Computed values

rev-vdW-DF2 gives inward migration of boron at the Ni/Si-terminated (010) surface of NiSi (b shortest, c longest axis, 1.7 B atoms/nm², from the most stable site on top to the most stable one up to 2.15 Å below the surface) (remark: not checked against measurements) an overall barrier (without zero-point energy) of 1.23 eV, a zero-point correction to the barrier of -0.03 eV and a rate prefactor (300 °C) of 7.7e+12 s⁻¹.

RPBE//r2SCAN+rVV10 predicts that the etch reaction SnF4(s) + NH3(g) → SnF3(NH2)(g) + HF(g) of bulk SnF4 crystal in I4/mmm (remark: only r2SCAN+rVV10 has a lab check's verdict) has an overall reaction energy per atom removed of 0.62 eV.

hybrid DFT (HSE06) predicts that a defect pair of H in an interstitial position and a Sc atom occupying an Al lattice site in wurtzite AlN in P6_3mc (spin-polarized, total moment 1 μB at charge state 0 and 0 μB at charge state -1) (remark: one charge is never the lowest (negative U); such barriers missed their lab check, and real ones can be far lower) has a classical capture barrier from the configuration-coordinate curves (electron capture at charge 0) of 0.87 eV, a Marcus capture barrier (electron capture at charge 0) of 1.18 eV, a classical capture barrier from the configuration-coordinate curves (hole capture at charge -1) of 0.47 eV and a Marcus capture barrier (hole capture at charge -1) of 0.17 eV.

LC-ωPBE-D3(BJ)/SMD//B3LYP-D4 predicts that Si–N bond cleavage by aqueous H2F3⁻ in the silicon nitride cluster model Si(NHSiH3)(NH2)2-NHSiH3 (plus 3 explicit H2O, etchant conc. 1 M, proceeding associatively) (remark: this method missed its lab check; in ωB97M-V/SMD it lies below a neighboring minimum, so is no barrier from that side) has a Gibbs energy of the fourth transition state relative to the separated reactants (H transfer, 25 °C) of -38.3 kJ/mol.

r2SCAN+rVV10 gives In-doped layered hexagonal GaN (8.33% of cation sites, layers held flat) (in-plane lattice fixed to that of wurtzite (0001) at 0% biaxial strain, one Ga44In4N48 special quasirandom structure) a volume per cation site of 22.81 Å³, a c/a ratio of 1.598 and a mean in-plane stress (positive if tensile) of -18.0 GPa.

DFT (r2SCAN) predicts that F on O's site next to Ge on Al's site in alpha-Al2O3 in R-3c (in its lowest form at each charge) (remark: not checked against measurements) has a lowest principal value of the elastic dipole (positive if it expands the crystal) (charge 0) of 13.5 eV, a middle principal value of the elastic dipole (positive if it expands the crystal) (charge 0) of 19.7 eV and a highest principal value of the elastic dipole (positive if it expands the crystal) (charge 0) of 22.8 eV.

TASK predicts that near-interface N_O in an a-HfO2/a-In3GaZn2O8 stack (mixed In/Zn coordination (3 In, 1 Zn), 2.6 Å inside a-In3GaZn2O8 from interface 1) (remark: one site in one model; a metastable level in HSE06; the glass itself may hold the carrier; includes a wider rearrangement of the stack; not converged with the cell's size; its depth differs with its charge; the same calculation in HSE06 missed its lab check) has a transition level above valence band of amorphous In3GaZn2O8 (+4/+3) of 1.12 eV and a transition level above valence band of amorphous In3GaZn2O8 (+3/+2) of 1.14 eV.

ωB97M-V/SMD//B3LYP-D4 predicts that the splitting in aqueous solution, by the F⁻ anion with the NH4⁺ cation, of the Si–N bond in the Si(OH)3-NHSi(OH)3 cluster used to model silicon nitride (3 additional explicit water molecules, 1 M preassociated etchant, associative pathway) (remark: this method missed its lab check) has a Gibbs energy of the product complex relative to the separated reactants (25 °C) of -21.6 kJ/mol.

DD-PBE0 on HSE06 geometries predicts that a defect pair of a Sr atom occupying a Zr lattice site and a Nb atom occupying a Zr lattice site in baddeleyite (ZrO2) (charge -2, spin 1/2, about C1 symmetry, nucleus: O with 1 Nb at 1.94 Å, 1 Zr at 1.99 Å and 1 Sr at 2.29 Å, 1.94 Å from the atom with the most spin) has an isotropic ¹⁷O hyperfine coupling a of 2.28 MHz, an axial ¹⁷O hyperfine coupling b (A∥ = a + 2b) of -1.89 MHz, a quadrupole coupling eQVzz/h of ¹⁷O of 2.38 MHz and a net spin on the atom (in its Voronoi cell) of 0.008 electrons.

DFT (r2SCAN) predicts that a defect pair of a Sc atom occupying a Hf lattice site and a C atom occupying an O lattice site in HfZrO4 in Pc (polar orthorhombic phase, Hf and Zr in alternate (001) planes, charge -1, at a 3-fold site of O, C1 symmetry, local vibrational mode: the only one, mainly a stretch of O-C) (remark: may lie within the host's longitudinal optical band) has a share of the mode's kinetic energy (on the defect's C) of 0.65 and a share of the mode's kinetic energy (on an O 1.52 Å from the defect's C) of 0.23.

ωB97X-D3(BJ) predicts that the protolysis reaction NbI5(g) + (CH3)2NNH2(g) → Nb(CH3N(CH3)NH)I4(g) + HI(g) has a Nb-N distance (new bond in the first product) of 1.90 Å, a Nb-N Mayer bond order (new bond in the first product) of 1.64, a Hirshfeld charge on the Nb in the first product of 0.57 e, a H-I distance (new bond in the second product) of 1.61 Å and a H-I Mayer bond order (new bond in the second product) of 0.99.

HSE06 ΔSCF gives an O atom (bonded to 3 Al at 1.80 to 1.95 Å and 1 Zr at 2.49 Å; 2.2 Å from the defect's centre; 1.8 Å into the amorphous Al2O3 from the interface) at an O vacancy (charge 0; 3.0 Å into the amorphous Al2O3 from the interface) in a stack of a-ZrO2/a-Al2O3 stack (remark: atoms' shifts narrowly missed their lab check; one small model of the interface) a core-level O 1s binding-energy shift (relative to the same atom without the defect) of 0.03 eV.

rev-vdW-DF2 predicts that BCl3/F-terminated TiN(111), the F filling every site of the would-be next N layer (molecularly adsorbed at 1.08 per nm²) (remark: not checked against measurements; an idealized termination) has an adsorption energy (negative if bound) of -0.29 eV.

HSE06 on r2SCAN geometries gives an O atom (bonded to 3 In; 3.38 Å from the defect) at interstitial H (charge +1; as a hydroxyl; nearest metals In at 2.6 Å, In at 2.7 Å, In at 2.8 Å, In at 2.9 Å and In at 2.9 Å) in In2O3 (amorphous) (remark: such values missed their lab check; a learned potential made the glass) a quadrupole coupling C_Q of ¹⁷O of 4.69 MHz.

hybrid DFT (HSE06) gives a defect pair of a Ge atom occupying a Si lattice site and an Al atom occupying a Si lattice site in 4H-SiC in P6_3mc (4H polytype, charge 0, spin 1/2, on the hexagonal site of Si and the hexagonal site of Si, about C1 symmetry, nucleus: Si with 4 C at 1.88 to 1.89 Å, 7.88 Å from the atom with the most spin) (remark: probably depends on the cell's size) a net spin on the atom (in its Voronoi cell) of 0.007 electrons, a net s spin on the atom (in its PAW sphere) of -0.002 electrons, a net p spin on the atom (in its PAW sphere) of 0.004 electrons and a net d spin on the atom (in its PAW sphere) of 0.006 electrons.

PBEsol ΔSCF on r2SCAN+rVV10 geometries gives an O atom (bonded to H and Si, and to Cu of the surface) of intact adsorbed SiMe3(OH) on pristine copper (111) substrate (coverage = 1.14/nm2) (remark: its lab check passed, but had no case like this) a core-level O 1s binding energy (from the Fermi level, calibrated to one measured line) of 532.32 eV.

r2SCAN+rVV10 gives a neutral Ge atom on Si's site in 3C-SiC(001)-2×1:H (1.52 nm² supercell) (remark: this method missed its lab check) a segregation energy from the ninth atomic layer to the top atomic layer (negative if favourable) of -0.63 eV, a segregation energy from the ninth atomic layer to the third atomic layer (between the dimer rows) (negative if favourable) of -0.02 eV and a segregation energy from the ninth atomic layer to the third atomic layer (under a dimer row) (negative if favourable) of 0.01 eV.

r2SCAN on HSE06 geometries predicts that Nb on Hf's site next to interstitial F in monoclinic HfO2 in P21/c (charge -2, spin 1, about C1 symmetry, nucleus: Nb with 7 O at 2.07 to 2.33 Å, part of the defect and with the most spin) (remark: transition-metal guests' couplings missed their lab check; the orbital term is left out, and may be large; in a test radical the isotropic part was over 25% off the all-electron value) has an axial ⁹³Nb hyperfine coupling b (A∥ = a + 2b) of 17.1 MHz.

HSE06 ΔSCF on r2SCAN geometries predicts that an O atom (neighbours Ga at 2.00 Å (which has 5 O), In at 2.09 Å (5 O), In at 2.13 Å (6 O)) in amorphous In-Ga oxide (In:Ga = 1:1) (defect-free, quenched sample 7) (remark: not checked against measurements; a learned potential made the glass) has a core-level O 1s binding-energy shift (relative to its element's mean in the defect-free film) of -0.46 eV.

rev-vdW-DF2 predicts that the CCH2CCHCHCC* fragmentation step giving CCHCHCC* + CH2C* on an Ir(100) slab (remark: the barrier may be too low, as DFT didn't follow the whole path) has a C-C distance in the transition state (breaking bond) of 2.54 Å, a magnitude of the transition state's imaginary frequency (rigid slab) of 192 cm-1, a net Bader charge on the adsorbate in the transition state of -0.96 e and a zero-point correction to the forward barrier of -0.12 eV.

harmonic transition-state theory on optB88-vdW//rev-vdW-DF2 gives the reaction AlI3* → AlI2* + I* on Al/Rh-terminated RhAl(110) precovered with 3.0 PF3 per nm² (1.01 nm² cell) (remark: the same calculation in rev-vdW-DF2 missed its lab check on clean surfaces' barriers; the layer rearranges into a higher form than its reference, and a lower one may exist; no saddle, as the path falls straight to the products; may be too fast, as any rise to the separated fragments isn't counted) a log10 of the reaction probability per collision from the gas (300 °C, if the layer doesn't block it) of 0.0.

DFT (r2SCAN) predicts that In on Al's site near the interface of amorphous Al2O3 on bixbyite In2O3(001) (5.7 Å into the amorphous Al2O3 from interface 1, at a site bonded to 6 O) (remark: one site in one model; shallow levels aren't counted) has a stable charge across the gap of bixbyite In2O3 of 0.00 e.

r2SCAN+rVV10 predicts that the band of the Si-O stretch of OH bonded to Si (mixed with the motion of the slab's own bonds; 3 modes per cell) at the reacting site after the step O-H* + HfI4 → O-HfI3* + HI on α-cristobalite SiO2(101) slab bearing 4.9 single silanols (≡Si-OH) per square nanometer of surface (1.6 nm² surface cell) (remark: the product may have lower forms) has a mean length of the stretching bonds of 1.621 Å, a Cartesian force constant between the bond's two atoms (along the bond) of 27.4 eV/Å² and a share of the named motion in the band of 72 %.

DD-RSH-CAM gives Ta on Cd's site in zinc-blende CdTe in F-43m a distance from the Ta atom to its nearest neighbour, Te (charge +3) of 2.61 Å, a displacement of the Ta atom from the lattice site (charge +3) of 0.05 Å, a distance from the Ta atom to its nearest neighbour, Te (charge +2) of 2.68 Å, a displacement of the Ta atom from the lattice site (charge +2) of 0.04 Å, a distance from the Ta atom to its nearest neighbour, Te (charge +1) of 2.72 Å and a displacement of the Ta atom from the lattice site (charge +1) of 0.05 Å.